First-principles data

gas-phase reaction Sn(NEtMe)2 → Sn(NHMe)(NEtMe) + C2H4 / transition-state theory on ωB97M-V//PBE0-D3(BJ) (remark: not checked against measurements) / log10 k∞ (s⁻¹) at 200 °C: -16.3 / log10 k∞ (s⁻¹) at 300 °C: -11.1 / log10 k∞ (s⁻¹) at 400 °C: -7.4
Cu grown pseudomorphically on fcc Co(100), 1-ML overlayer / r2SCAN+rVV10 / workfunction: 4.76 eV / shortest distance between the first layer and substrate Co atoms: 2.50 Å / Bader charge per atom in the first layer: -0.07 e / magnitude of the Hirshfeld spin moment per top-layer atom: 0.03 μB / top-layer d-band center, ε<sub>d</sub> − E<sub>F</sub>: -2.50 eV
amorphous InGaZnO_x (In/Ga/Zn molar ratio 1/1/2), O atom (bonded to 1 In and 2 Zn at 1.91 to 2.04 Å), pristine structure from quench run 2 / HSE06 on r2SCAN geometries (remark: such values missed their lab check; a learned potential made the glass) / ¹⁷O quadrupolar coupling constant C_Q: -2.70 MHz
bare Ru(0001) slab, reaction triazole → C2H3N3* (with its ring open; triazole = 1,2,4-triazole), 1.01 nm² surface unit cell / rev-vdW-DF2//r2SCAN+rVV10 (remark: r2SCAN+rVV10 missed its lab check on barriers) / ΔE‡ (from the adsorbed state): 0.47 eV / apparent barrier (transition state vs. separated reactants): -0.82 eV